Formula; Symmetry; Method; Remark; Formation energy from the elements [eV atom⁻¹]
cubic Sr₂CoPO₆; Fm3̄m; r2SCAN; -; -2.41
Y2VAsO8; I-4; PBEsol; -; -2.79
orthorhombic MgCdHg₂S₄; Pmm2; r2SCAN; -; -0.70
tetragonal Mg₃Au₄Al; I4/mmm; SG4; -; -0.53
monoclinic Pd₂PtZn₂O₈; C2/m; r2SCAN; -; -0.89
LaScCu2Ni2; P-3m1; PET-OMat-S (machine-learned potential); -; -0.29
tetragonal FeCo₃; P4/mmm; LDA; doubtful: it includes the strain energy of another functional's geometry; 0.11
trigonal TiMoReSe₆; P3m1; LAK; doubtful: it includes the strain energy of another functional's geometry; -0.60
Ag2PbSSe2; Cmc21; PBEsol; -; -0.07
tetragonal Ba₅Bi₂OSe; P4/mmm; LAK; doubtful: it includes the strain energy of another functional's geometry; -1.70
cubic ScZrP₂; Fd3̄m; r2SCAN; -; -1.63
GdMnRuGa2; I-4m2; PBEsol; -; -0.39